According to r²SCAN+rVV10 on r²SCAN geometries, cleavage on the (100) plane of Nb in Im-3m (cut between atomic planes 1.65 Å apart) (remark: not checked against measurements) has a relaxed work of separation (both faces together, in the 1×1 cell) of 5.45 J/m², a rigid work of separation (both faces together, unrelaxed) of 5.90 J/m² and a peak traction (in rigid separation, estimated at r2SCAN's peak opening) of 30.8 GPa.
At the LAK on r²SCAN geometries level, an O atom (neighbours Ga at 1.87 Å (which has 4 O), In at 2.16 Å (5 O), In at 2.21 Å (5 O), In at 2.36 Å (5 O); 2.32 Å from the defect) at interstitial H (charge -1; as H on metal; nearest metals In at 2.1 Å, In at 2.1 Å, Zn at 2.7 Å, Ga at 2.7 Å and In at 2.7 Å) in amorphous InGaZnO4 (remark: such values missed their lab check; a learned potential made the glass; usually not the lowest form at this charge) shows a quadrupole coupling C_Q of ¹⁷O of 1.92 MHz and a field-gradient asymmetry η of 0.47.
At the r²SCAN level, indium at the commensurate interface between Cu(111) and the Ta-terminated (0001) surface of trigonal Ta2N (most stable site, solute coverage 1 atom per 0.72 nm², 13:9 coincidence cell, 13.9° rotation, Ta2N strained -1.2% and -1.2%) (remark: an idealized interface, with no sites tried inside the Ta2N) shows a shortest In-Cu distance from the solute of 2.61 Å, a Bader charge of the In solute of 0.40 e and a Voronoi volume of the In solute of 13.0 Å³.
According to PBE0-D3(BJ)//ωB97X-D3(BJ), the gas-phase dissociative ionization e⁻ + TeOCl2 → TeCl2 + O⁺ + 2 e⁻ (remark: not checked against measurements) has a thermochemical threshold energy at 0 K of 17.45 eV.